AgBi₂BrS₃ (P2₁/m) by SevenNet-l3i5 (machine-learned potential) → volume per atom 24.9 Å^3/atom